DFT (PBEsol) predicts that tetragonal Ta$_2$SiC in P4/mmm (remark: doubtful: it includes the strain energy of another functional's geometry) has a formation energy referenced to the Fm$\bar{3}$m phases of TaC and TaSi of 454.4 meV/atom.
DFT (PBE) predicts that the (11-20) surface of AgAl in R-3m (10.2 Å film) has a D(E) averaged from about 0.2 eV below to about 0.2 eV above E$_F$ of 0.384 states/eV per atom.
vdW-DF-C09 predicts that the (0 0 1) face of monoclinic NiCo$_2$Fe$_2$ in C2/m (t$_{film}$ = 10.9 Å) has an E$_{vac}$ − E$_F$ of 4.0 eV.
HSE06 hybrid DFT gives the (1 0 0) face of monoclinic Te$_5$Se in C2 (t$_{film}$ = 5.9 Å) an ionisation energy of 5.6 eV.
HSEsol gives a substitutional chromium impurity at the copper site in tetragonal CuCdF$_4$ in I4/mcm (on 1 of 4 sublattice sites) a calculated energy of the lowest unoccupied state relative to the highest occupied state of 0.777 eV, a net spin magnetization integrated over the cell of 7 Bohr magnetons and a maximum spin magnetic moment on a single atom of 3.033 Bohr magnetons.
DFT-LDA predicts that rhombohedral VCl$_3$ in R$\bar{3}$ has a D(E) averaged from about 0.2 eV below to about 0.2 eV above E$_F$ of 0.965 states/eV per atom, a spin polarisation near the Fermi level of 100 % and a maximum spin magnetic moment on a single atom of 1.808 Bohr magnetons.
PET-OMat-S (machine-learned potential) gives the (11-20) surface of AuCrS2 in R-3m (3.6 Å film) a surface energy per unit area of 0.4 J/m².
DFT-LDA predicts that the (1 1 1) face of antifluorite Li$_2$Te (t$_{film}$ = 7.4 Å) has a calculated direct band gap of 3.131 eV.
MACE-MPA-0 (machine-learned potential) predicts that cubic ZnCuBe$_4$ in F$\bar{4}$3m has a formation energy from the elements of -0.1 eV atom⁻¹.
DFT (PBE) predicts that the (1 1 0) face of zinc-blende SnGe (6.5 Å film with H-terminated surfaces) has a calculated direct band gap of 0.936 eV.
DFT-LDA gives the (11$\bar{2}$0) face of trigonal ZnHgS$_2$ in P3m1 (t$_{film}$ = 5.9 Å) (remark: doubtful: it includes the strain energy of another functional's geometry) a surface energy per unit area of 0.5 J/m².
PET-OMAD-S (machine-learned potential) predicts that rhombohedral Zn$_2$Cd$_3$S$_3$Se$_2$ in R3m has a Hill shear modulus of 20.58 GPa, a VRH-averaged elastic modulus E of 55.45 GPa, an elastic stiffness coefficient c$_{11}$ of 92.80 GPa, an elastic stiffness coefficient c$_{12}$ of 45.52 GPa, an elastic stiffness coefficient c$_{13}$ of 41.05 GPa and an elastic stiffness coefficient c$_{33}$ of 105.3 GPa.
rigid-ion Morse (force field) predicts that the (0001) surface of α-quartz SiO2 in P3121 (5.5 Å film) has a surface energy per unit area of 2.7 J/m². Experiment gives SiO2 (quartz, P3121) a mean surface energy of 0.78 J/m² (powder).
DFT (PBE) predicts that neutral interstitial aluminum in monoclinic AlGaS$_3$ in C2/m (30 atoms/cell) has a calculated largest E$_g$ near the Fermi energy of 0.847 eV and a calculated energy of the lowest unoccupied state relative to the highest occupied state of 0.000 eV.
r²SCAN+rVV10 gives a two-dimensional structure of trigonal Sn$_3$SSe$_5$ in P31m (2 ML) (remark: doubtful) an ionisation energy of 6.5 eV.
DFT (PBEsol) predicts that the (11$\bar{2}$0) face of trigonal SnGe$_3$ in P3m1 (4.2 Å film with H-terminated surfaces) has a conduction band minimum below the vacuum level of 2.9 eV.